First-principles data

atomic F on Mo(111) by rev-vdW-DF2 -> ΔZPE of adsorption 0.04 eV, total net Bader charge summed over the adsorbate atoms -0.65 e, Δφ on adsorption at 1.2 nm² per adsorbate 0.35 eV, harmonic ν$_{max}$ of the adsorbate 548 cm⁻¹
cyclo[CH$_{2}$CH$_{2}$CH$_{2}$CH$_{2}$CHCH]* on Si-terminated C54-TiSi$_{2}$(111) by rev-vdW-DF2 -> ΔZPE of adsorption 0.02 eV, total net Bader charge summed over the adsorbate atoms -1.19 e, Δφ on adsorption at 1.36 nm² per adsorbate -0.47 eV, harmonic ν$_{max}$ of the adsorbate 2968 cm⁻¹
SiH$_{3}$Cl adsorbed on the (110) facet of tetragonal-phase MoSi$_{2}$ terminated by molybdenum and silicon by rev-vdW-DF2 -> ΔZPE of adsorption -0.01 eV, total net Bader charge summed over the adsorbate atoms -0.56 e, Δφ on adsorption at 1.25 nm² per adsorbate 0.24 eV, harmonic ν$_{max}$ of the adsorbate 2125 cm⁻¹
NbI$_{3}$* on Si-terminated NbSi$_{2}$(10$\bar{1}$2) by rev-vdW-DF2 (remark: the surface itself rearranges) -> ΔZPE of adsorption 0.03 eV, total net Bader charge summed over the adsorbate atoms -0.19 e, Δφ on adsorption at 1.53 nm² per adsorbate 0.07 eV, harmonic ν$_{max}$ of the adsorbate 224 cm⁻¹
adsorbed NH$_{3}$ on Ru(10$\bar{1}$1) by rev-vdW-DF2 -> ΔZPE of adsorption 0.1 eV, total net Bader charge summed over the adsorbate atoms 0.14 e, Δφ on adsorption at 0.93 nm² per adsorbate -1.00 eV, harmonic ν$_{max}$ of the adsorbate 3445 cm⁻¹
Al(dmap)I2 adsorbed on Al/Ni-terminated NiAl(110), dmap: 1-dimethylamino-2-propoxide by rev-vdW-DF2 (remark: a bond is so stretched that an adsorbate may be little more than its pieces; some starts fell apart, so it may be short-lived) -> ΔZPE of adsorption -0.01 eV, total net Bader charge summed over the adsorbate atoms -0.37 e, Δφ on adsorption at 1.64 nm² per adsorbate -0.79 eV, harmonic ν$_{max}$ of the adsorbate 3056 cm⁻¹
cyclo[CH$_{2}$CH$_{2}$CH$_{2}$CH$_{2}$CHCH]* on Cu(111) by rev-vdW-DF2 -> ΔZPE of adsorption -0.01 eV, total net Bader charge summed over the adsorbate atoms 0.01 e, Δφ on adsorption at 0.9 nm² per adsorbate -0.85 eV, harmonic ν$_{max}$ of the adsorbate 3026 cm⁻¹
PF$_{3}$* on Si-terminated NiSi$_{2}$(111) by rev-vdW-DF2 -> ΔZPE of adsorption 0.02 eV, total net Bader charge summed over the adsorbate atoms -0.11 e, Δφ on adsorption at 1.15 nm² per adsorbate 0.46 eV, harmonic ν$_{max}$ of the adsorbate 785 cm⁻¹
NO(ads) on Al-terminated CuAl$_{2}$(001), θ phase by rev-vdW-DF2 (remark: some starts fell apart, so it may be short-lived) -> ΔZPE of adsorption 0.05 eV, total net Bader charge summed over the adsorbate atoms -2.28 e, Δφ on adsorption at 1.46 nm² per adsorbate 0.35 eV, harmonic ν$_{max}$ of the adsorbate 769 cm⁻¹
SiH$_{2}$F$_{2}$ on the Ni/Si-terminated (111) surface of NiSi by rev-vdW-DF2 -> ΔZPE of adsorption 0.01 eV, total net Bader charge summed over the adsorbate atoms -0.05 e, Δφ on adsorption at 1.16 nm² per adsorbate 0.16 eV, harmonic ν$_{max}$ of the adsorbate 2223 cm⁻¹
SiH$_{3}$CH$_{3}$/δ-Ni$_{2}$Si(100) (Ni-terminated, axes b < a < c) by rev-vdW-DF2 -> ΔZPE of adsorption -0.01 eV, total net Bader charge summed over the adsorbate atoms 0.05 e, Δφ on adsorption at 1.05 nm² per adsorbate -0.11 eV, harmonic ν$_{max}$ of the adsorbate 3023 cm⁻¹
SiCl$_{3}$OH* on Si-terminated Mo$_{3}$Si(110) by rev-vdW-DF2 -> ΔZPE of adsorption 0.01 eV, total net Bader charge summed over the adsorbate atoms -0.05 e, Δφ on adsorption at 1.35 nm² per adsorbate -0.30 eV, harmonic ν$_{max}$ of the adsorbate 3519 cm⁻¹
SiHI$_{3}$/TiSi(210) (Si termination, lattice parameters b < c < a) by rev-vdW-DF2 (remark: an adsorbate has partly split; some starts fell apart, so it may be short-lived) -> ΔZPE of adsorption -0.02 eV, total net Bader charge summed over the adsorbate atoms -1.08 e, Δφ on adsorption at 0.97 nm² per adsorbate 0.07 eV, harmonic ν$_{max}$ of the adsorbate 2086 cm⁻¹
SiI2 adsorbed on Co/Si-terminated CoSi(100) by rev-vdW-DF2 (remark: some starts fell apart, so it may be short-lived) -> ΔZPE of adsorption 0.03 eV, total net Bader charge summed over the adsorbate atoms -0.07 e, Δφ on adsorption at 1.17 nm² per adsorbate 0.04 eV, harmonic ν$_{max}$ of the adsorbate 311 cm⁻¹
adsorbed CH$_{3}$CHO on W(110) by rev-vdW-DF2 -> ΔZPE of adsorption 0.01 eV, total net Bader charge summed over the adsorbate atoms -1.01 e, Δφ on adsorption at 1.14 nm² per adsorbate -0.41 eV, harmonic ν$_{max}$ of the adsorbate 3027 cm⁻¹
adsorbed IrO$_{2}$ on Ir(211) by rev-vdW-DF2 -> ΔZPE of adsorption 0.05 eV, total net Bader charge summed over the adsorbate atoms -0.88 e, Δφ on adsorption at 1.09 nm² per adsorbate 0.07 eV, harmonic ν$_{max}$ of the adsorbate 660 cm⁻¹
CpH adsorbed on Al-terminated RuAl(100) by rev-vdW-DF2 -> ΔZPE of adsorption 0 eV, total net Bader charge summed over the adsorbate atoms -1.54 e, Δφ on adsorption at 1.07 nm² per adsorbate 0.09 eV, harmonic ν$_{max}$ of the adsorbate 3091 cm⁻¹
adsorbed AlH$_{2}$(N(CH$_{3}$)$_{2}$) on CoAl(110) with Al/Co termination by rev-vdW-DF2 -> ΔZPE of adsorption 0 eV, total net Bader charge summed over the adsorbate atoms 0.43 e, Δφ on adsorption at 0.91 nm² per adsorbate -0.65 eV, harmonic ν$_{max}$ of the adsorbate 2994 cm⁻¹
C$_{2}$H$_{2}$ on the Al/Rh-terminated (110) surface of RhAl by rev-vdW-DF2 -> ΔZPE of adsorption 0.09 eV, total net Bader charge summed over the adsorbate atoms -1.12 e, Δφ on adsorption at 1.01 nm² per adsorbate -0.43 eV, harmonic ν$_{max}$ of the adsorbate 3011 cm⁻¹
CH3CH2CH2CH3 adsorbed on Ni(111) by rev-vdW-DF2 -> ΔZPE of adsorption -0.03 eV, total net Bader charge summed over the adsorbate atoms -0.04 e, Δφ on adsorption at 0.85 nm² per adsorbate -0.48 eV, harmonic ν$_{max}$ of the adsorbate 3000 cm⁻¹
adsorbed CH$_{3}$I on Co(0001) by rev-vdW-DF2 -> ΔZPE of adsorption 0 eV, total net Bader charge summed over the adsorbate atoms 0.08 e, Δφ on adsorption at 0.85 nm² per adsorbate -1.07 eV, harmonic ν$_{max}$ of the adsorbate 3104 cm⁻¹
Hacac adsorbed on Al/Sc-terminated Al3Sc(111), Hacac: acetylacetone (enol) by rev-vdW-DF2 -> ΔZPE of adsorption -0.02 eV, total net Bader charge summed over the adsorbate atoms -1.61 e, Δφ on adsorption at 1.16 nm² per adsorbate -0.75 eV, harmonic ν$_{max}$ of the adsorbate 3563 cm⁻¹
N$_{2}$/ScSi(010) (Sc/Si-terminated, axis convention c < a < b) by rev-vdW-DF2 -> ΔZPE of adsorption 0.04 eV, total net Bader charge summed over the adsorbate atoms -0.86 e, Δφ on adsorption at 1.16 nm² per adsorbate 0.45 eV, harmonic ν$_{max}$ of the adsorbate 1688 cm⁻¹
Al(acac)(CH$_{3}$)$_{2}$(ads) on Rh(111), acac: acetylacetonate by rev-vdW-DF2 (remark: a bond is so stretched that an adsorbate may be little more than its pieces; some starts fell apart, so it may be short-lived) -> ΔZPE of adsorption -0.05 eV, total net Bader charge summed over the adsorbate atoms 0.03 e, Δφ on adsorption at 1.57 nm² per adsorbate -0.74 eV, harmonic ν$_{max}$ of the adsorbate 3036 cm⁻¹